Simulation summary

[RPBE] Ru_ad on Al-terminated RuAl(210) (CsCl prototype), lowest-energy termination, no surface reconstruction (remark: the same calculation in r2SCAN missed its lab check on pure metals' adatoms; its lowest form is Ru on Al's site plus Al adatom; a lower path may exist; uses lower magnetic states in which it wasn't relaxed): migration barrier perpendicular to [001] = 1.67 eV, Arrhenius activation energy for diffusion (formation + migration) at right angles to [001], stoichiometric material at 300 °C = 2.90 eV, hopping barrier across [001] measured from the deepest metastable state on the hop path = 1.67 eV
[rev-vdW-DF2//r2SCAN+rVV10] clean W(110), reaction AlMe2(OiPr) → AlMe(OiPr)* + Me* (AlMe2(OiPr) = isopropoxodimethylaluminium) at a full inhibitor layer of butanethiol (bound by BuSH → C4H9* + S* + ½ H2; 2.7 per nm²), 1.48 nm² periodic slab model (remark: not checked against measurements; the inhibitors move aside, over an unknown barrier): ΔEr for forming the adsorbed products from the non-interacting reactants = -0.74 eV
[a collision-limit estimate on CCSD(T)//PBE0-D3(BJ)] gas-phase reaction ZrCp2Et2 → ZrCp2Et + Et (remark: not checked against measurements): log10 of the upper-bound first-order rate constant (s⁻¹) in the high-pressure limit at 200 °C = -4.7, log10 of the upper-bound first-order rate constant (s⁻¹) in the high-pressure limit at 300 °C = -0.3, log10 of the upper-bound first-order rate constant (s⁻¹) in the high-pressure limit at 400 °C = 2.7
[binary-encounter-Bethe (BEB) theory on Hartree-Fock orbitals with an ωB97M-V threshold] gaseous ZnO, name: zinc monoxide (remark: not checked against measurements; its ionization threshold is unsure; spin-contaminated): total electron-impact ionization cross section Q_ion(10 eV) = 0.120 Å², total electron-impact ionization cross section Q_ion(12 eV) = 0.347 Å², total electron-impact ionization cross section Q_ion(15 eV) = 0.832 Å², total electron-impact ionization cross section Q_ion(20 eV) = 1.66 Å², total electron-impact ionization cross section Q_ion(30 eV) = 2.82 Å², total electron-impact ionization cross section Q_ion(50 eV) = 3.92 Å²
[binary-encounter-Bethe (BEB) theory on Hartree-Fock orbitals with an ωB97M-V threshold] gaseous WF4Cl2, name: dichlorotetrafluorotungsten (remark: not checked against measurements; Hartree-Fock's electronic state may differ from DFT's): k_ion (Maxwellian electrons, kBT = 2 eV) = 7.8e-17 m³/s, k_ion (Maxwellian electrons, kBT = 3 eV) = 9.7e-16 m³/s, k_ion (Maxwellian electrons, kBT = 5 eV) = 8.9e-15 m³/s, k_ion (Maxwellian electrons, kBT = 10 eV) = 6.1e-14 m³/s
[r2SCAN] t-phase (P42/nmc) Hf0.5Zr0.5O2 with Y dopants on 6.25% of cation sites and both compensating (1.56%) and uncompensated (3.12%) vacancies on the O sublattice, σ = 0, single SQS configuration, Hf15Zr15Y2O61 (remark: not checked against measurements): tr(ε∞)/3 = 5.19
[rev-vdW-DF2//r2SCAN+rVV10] originally bare MgO(100) in which 2.8 O per nm² were replaced by 2 Br apiece, removal of one surface atom as MgBr2(g), in-plane supercell area: 1.41 nm2 (remark: not checked against measurements; a rebuilt layer, which a real surface needn't reach; an upper bound): lowest removal energy found among the sites, with any ligands supplied by the surface = 2.30 eV
[transition-state theory on r2SCAN+rVV10] clean Mo(110), H2O adsorbed on a full inhibitor layer of trimethoxy(propyl)silane (bound by Si(nPr)(OMe)3 → SiC5H13O2* + CH2O* + ½ H2; 2.0 per nm²), 1.54 nm² periodic slab model (remark: this method missed its lab check on layers' densities and losses): Arrhenius desorption activation energy of the intact molecule at 250 °C = 0.51 eV, log10 of the pre-exponential factor for molecular desorption in s⁻¹ at 250 °C = 16.5, log10 of the first-order rate constant for molecular desorption in s⁻¹ at 150 °C = 10.4, log10 of the first-order rate constant for molecular desorption in s⁻¹ at 250 °C = 11.6, log10 of the first-order rate constant for molecular desorption in s⁻¹ at 350 °C = 12.4, log10 of the first-order rate constant for molecular desorption in s⁻¹ at 450 °C = 12.9